r2SCAN run on amorphous oxide with a metal composition of In:Ga:Zn = 1:2:1, H atom (neighbours Zn at 1.71 Å (which has 3 O), In at 1.98 Å (4 O); nearest O at 2.72 and 2.80 Å) at an O vacancy holding one H (charge 0; as H on metal; the missing O was bonded to 1 In, 1 Ga and 1 Zn; nearest metals Zn at 1.7 Å, Ga at 2.0 Å, In at 2.6 Å, Ga at 3.1 Å and Ga at 3.3 Å) (remark: a learned potential made the glass; it may ionize in a larger cell; this form is never the stable one in HSE06) finished: site-projected s spin magnetisation (PAW sphere) = 0.023 electrons
ωB97M-V//r2SCAN+rVV10 run on α-cristobalite SiO2(101) with 4.9 single silanols per nm², etch step (*O)3Si(OH) + HCl(g) + H2O(g) → (*O)3SiCl + H2O(g) + H2O(g) (HCl replacing OH, with H2O as the proton's relay), 1.63 nm² cell (remark: not checked against measurements; a proton is already shared or passed in the adsorbed state) finished: joint adsorption energy of both molecules prior to reaction, with negative values for bound states = -1.08 eV
transition-state theory with Eckart tunneling on r2SCAN-D4//ωB97X-D3(BJ) run on protolytic elimination of HF from Ru(NH2)F4 + NH3 to form Ru(NH2)2F3 in the gas phase (remark: the same calculation in ωB97M-V missed its lab check on rates; overstated, as the saddle lies below the reactants) finished: log10 k at 100 °C (high-pressure limit, k in cm³ molecule⁻¹ s⁻¹) = -9.3, log10 k at 200 °C (high-pressure limit, k in cm³ molecule⁻¹ s⁻¹) = -9.7, log10 k at 300 °C (high-pressure limit, k in cm³ molecule⁻¹ s⁻¹) = -10.3, log10 k at 400 °C (high-pressure limit, k in cm³ molecule⁻¹ s⁻¹) = -10.8
LDA run on (Mg, Nb) co-doped SrZrO3 perovskite (1 Mg and 2 Nb on Zr sites per 8 f.u.), lowest-energy config. found, stress = 0, SG P-1, pseudocubic a ≤ b ≤ c (remark: not checked against measurements) finished: lattice constant a = 4.012 angstrom, b = 4.013 angstrom, c = 4.022 angstrom, volume per f.u. = 64.76 Å^3, mean interoctahedral B–X–B bond angle = 156.7 °, largest departure of a unit-cell angle from 90° = 0.3 °
optB88-vdW//rev-vdW-DF2 run on the reaction RuH(PF3)4* → Ru(PF3)4* + H* on Ru(0001) (remark: the same calculation in rev-vdW-DF2 missed its lab check; a bond is so stretched that an adsorbate may be little more than its pieces) finished: forward activation barrier from the adsorbed reactant = 0.07 eV
HSE06 at r2SCAN's lattice run on wurtzite AlN, hydrogen at an interstitial site adjacent to a vacancy on the nitrogen sublattice, charge -1, C1 but nearly Cs symmetry, local vibrational mode: the 2nd highest of 3 finished: ν_harm = 1289 cm-1
B2GP-PLYP-D3(BJ)//ωB97X-D3(BJ) run on the gas-phase dissociative electron attachment e⁻ + VCl3(NEt2) → VCl3 + NEt2⁻ (remark: not checked against measurements; spin-contaminated) finished: thermochemical reaction threshold ΔE(0 K) = 1.63 eV
HSE06 on r2SCAN geometries run on amorphous oxide with a metal composition of In:Ga:Zn = 2:3:1, O atom (of a hydroxyl; neighbours Ga at 1.89 Å (which has 4 O), Ga at 2.11 Å (5 O); H at 0.971 Å; 0.97 Å from the defect) at interstitial H (charge +1; as a hydroxyl; nearest metals Ga at 2.4 Å, Ga at 2.5 Å, Ga at 3.2 Å, Ga at 3.2 Å and In at 3.5 Å) (remark: such values missed their lab check; a learned potential made the glass; includes a lasting rearrangement of the glass) finished: ¹⁷O quadrupolar coupling constant C_Q = -5.91 MHz, ηQ = 0.65
LDA on r2SCAN+rVV10 geometries run on a shorted capacitor of wurtzite AlN (0001) between Ti-ended TiN(111) electrodes, 8 cation planes thick, rock-salt TiN strained to fit the film, abrupt single-domain model, with 1/3 N removed for each outermost cation at its top interface (remark: not checked against measurements) finished: Eup − E_down per unit area = 0.16 J m⁻²
PBE0-D3(BJ)/SMD//B3LYP-D4 with no outer waters run on one-electron, one-H⁺ reduction of [VOF(OH)(H2O)3] to [VF(OH)2(H2O)3] in aqueous solution (remark: the same calculation in ωB97M-V/SMD missed its lab check; the method's mean absolute error on like measurements is 0.38 V) finished: standard reduction potential vs. SHE = 0.44 V
optB88-vdW//rev-vdW-DF2 run on Al(iPr-amd)(C2H5)2 fragment adsorbed on Al-terminated Ni2Al3(10-11), iPr-amd: N,N'-diisopropylacetamidinate (remark: the same calculation in rev-vdW-DF2 missed its lab check; some starts fell apart, so it may be short-lived) finished: adsorption energy ΔE_ads (exothermic negative) = -1.93 eV, E_form using solid Al and CH4, NH3 and H2 gases as references = 5.93 eV
LAK on r2SCAN geometries run on amorphous oxide with a metal composition of In:Ga:Zn = 4:1:1, O atom (bonded to 3 In and 1 Ga; to 2 In and 2 Ga without the defect; 2.36 Å from the defect) at an O vacancy (charge +2; the missing O was bonded to 3 In; nearest metals In at 2.3 Å, In at 2.5 Å, In at 2.8 Å, In at 3.0 Å and In at 3.1 Å) (remark: such values missed their lab check; a learned potential made the glass) finished: ¹⁷O quadrupolar coupling constant C_Q = 3.29 MHz
PBEsol run on H-terminated Si(100)-(2×1) (one H per dimer atom), band of the Si-H stretch of SiH bonded to three Si (the higher in wavenumber of 2 such; one mode per cell) at the reacting site after the step Si-H* + Hf(NEt2)4 → Si-Hf(NEt2)3* + HNEt2, computational cell 1.2 nm² in area (remark: not checked against measurements; the product may have lower forms) finished: out-of-plane IR intensity per cell = 9.2 km/mol
r2SCAN run on B-doped InGaZnO4 (R3m, 6.25% of Zn sites, 7.7×10²⁰ cm⁻³), crystal with separate Ga and Zn layers, neutral dopants in a periodic supercell, undoped r2SCAN lattice parameters, Cs site symmetry, without SOC (remark: not checked against measurements; another form is close in energy, and other methods may prefer it) finished: Fermi energy measured from the bottom of the conduction band = 0.994 eV
HSE06 on r2SCAN geometries run on amorphous oxide with a metal composition of In:Ga:Zn = 2:1:2, Zn atom (bonded to 4 O; 3.85 Å from the defect) at an O vacancy with one H 3.5 Å away (charge -1; as H on metal; the missing O was bonded to 1 In, 1 Ga and 1 Zn; the metals nearest to the vacant site are Zn at 1.7 Å, In at 1.9 Å, In at 2.4 Å, Zn at 3.3 Å and In at 3.4 Å) (remark: such values missed their lab check; a learned potential made the glass; it may ionize in a larger cell; metals trap two of the electrons, and in HSE06 such forms are almost never as stable as charge +1) finished: ⁶⁷Zn NQCC (C_Q) = -17.9 MHz
r2SCAN run on unterminated amorphous Al2O3, recoil ejection of Al from the surface, Al sitting 1.23 Å below the top atom, 4-fold coordinated to substrate O, kicked straight out along the normal, lateral cell area 1.11 nm², 0 K (remark: not checked against measurements; a learned potential made the glass) finished: energy required to fully detach neutral Al without re-optimisation of any atomic positions = 15.32 eV
r2SCAN+rVV10//rev-vdW-DF2 run on CH3C(C)CH on the θ-CuAl2(101) surface terminated by Al and Cu (remark: the same calculation in rev-vdW-DF2 missed its lab check) finished: ΔE_form (ref. CH4(g) and H2(g)) = 4.95 eV
r2SCAN run on Pca2₁ Hf0.5Zr0.5O2 with Y on 6.25% and W on 3.12% of the cation sites, fully relaxed, single Zr15Hf14Y2WO64 SQS (remark: not checked against measurements) finished: Hill bulk modulus, BH = 199 GPa, shear modulus G (VRH) = 106 GPa
r2SCAN run on Mo in Im-3m, P on Mo's site, 108-site supercell finished: q_Bader(P) = -1.01 e, minimum P-Mo distance = 2.72 angstrom, displacement of P from the ideal lattice site = 0.00 angstrom, number of atoms in the first coordination shell around P = 8, relaxation volume = -3.9 Å^3, mean diagonal elastic dipole component (P11 + P22 + P33)/3 = -6.7 eV
PBEsol on r2SCAN+rVV10 geometries run on short-circuited Pt(111)/wurtzite Al0.67Sc0.33N(0001)/Pt(111) capacitor, t = 8 cation planes, chain-ordered alloy with zigzag chains of the less abundant cation, fcc Pt lattice-matched to the film by strain, abrupt single-domain model, 1 ML Mo replacing the outermost electrode plane at the top interface, P toward the top interface (remark: not checked against measurements; an electrode reconstructed) finished: out-of-plane E-field in the film (negative if depolarizing) = -1.7 MV/cm
HSE06 on r2SCAN geometries run on amorphous In-Zn-O with In:Zn = 2:1, O atom (bonded to 2 In and 1 Zn; 2.55 Å from the defect) at an O vacancy holding two H (charge 0; as two H on metals; the missing O was bonded to 3 In and 1 Zn; nearest metals In at 2.0 Å, In at 2.1 Å, In at 2.4 Å, Zn at 2.7 Å and In at 3.3 Å) (remark: such values missed their lab check; a learned potential made the glass) finished: ¹⁷O quadrupolar coupling constant C_Q = 5.49 MHz
r2SCAN run on baddeleyite-type HfO2, nitrogen at an interstitial site adjacent to a titanium substitutional on hafnium, total spin moment of 1 μB in the 0 charge state and 0 μB in the -1 charge state (remark: one charge is never the lowest (negative U); the host also self-traps holes; from an extrapolated curve; such barriers missed their lab check, and real ones can be far lower) finished: ΔEb for hole capture, q = -1 (classical, from potential energy curves along the configuration coordinate) = 0.06 eV
HSE06 run on gallium aluminum arsenide Ga7AlAs8 in #216, silver substitutional on gallium, site 24g of an ordered alloy, 4 As neighbours, ⟨d⟩ = 2.46 Å (remark: spin-orbit coupling matters here, and is left out; may be too deep; less sure for a partly filled d or f shell) finished: transition level ε(0/-1) measured from the VBM = 0.34 eV, transition level ε(0/-1) measured down from the CBM = 1.14 eV, transition level ε(-1/-2) measured from the VBM = 0.77 eV, transition level ε(-1/-2) measured down from the CBM = 0.71 eV
TASK run on In interstitial near the amorphous Al2O3/amorphous InGaZn4O7 interface, 1.6 Å from interface 2 on the a-InGaZn4O7 side, q = +3: 5 O neighbours, q = +1: 4 O + 1 Zn neighbours (remark: one site in one model; the glass itself may hold the carrier; includes a wider rearrangement of the stack; the defect moves or rebonds away from this site; not converged with the cell's size; its depth differs with its charge; the same calculation in HSE06 missed its lab check) finished: trap energy ET − EV for the +3/+1 transition, with respect to the a-InGaZn4O7 valence band = 1.92 eV